DFT results

WP (tungsten phosphide) (space group P-6m2, #187), neutral vacancy on the W sublattice (V_W), 36-atom cell by DFT-PBEsol => average outward displacement of the defect's nearest neighbors -0.068 Å, largest displacement magnitude among host-lattice atoms 0.072 Å
ordered Ge0.25Si0.75O2 (space group C2/m, #12), neutral vacancy on the Si sublattice (V_Si) (site 2 of 2), 36-atom cell by DFT-PBEsol => average outward displacement of the defect's nearest neighbors 0.108 Å, largest displacement magnitude among host-lattice atoms 0.141 Å
Heusler LaCu2In, neutral In-on-La antisite (In_La), 32-atom cell by DFT-PBEsol => average outward displacement of the defect's nearest neighbors -0.377 Å, largest displacement magnitude among host-lattice atoms 0.856 Å
Zr2RuC (space group P63/mmc), neutral C vacancy, 32-atom cell by DFT (r2SCAN) => average outward displacement of the defect's nearest neighbors 0.071 Å, largest displacement magnitude among host-lattice atoms 0.072 Å